{"compound": "PdTeSe₂", "space_group": "P2/c", "method": "r2SCAN", "real permittivity ε′ at 633 nm": -9.7, "imaginary permittivity ε″ at 633 nm": 17}
{"compound": "Ti₂NbSi₆", "space_group": "C222", "method": "r2SCAN", "real permittivity ε′ at 633 nm": 11, "imaginary permittivity ε″ at 633 nm": 17}
{"compound": "Pd₆CuIn", "space_group": "P4/mmm", "method": "r2SCAN", "real permittivity ε′ at 633 nm": -10, "imaginary permittivity ε″ at 633 nm": 19}
{"compound": "Rb₃Tl₃As₂", "space_group": "Cmcm", "method": "r2SCAN+rVV10", "real permittivity ε′ at 633 nm": 7.8, "imaginary permittivity ε″ at 633 nm": 9.4}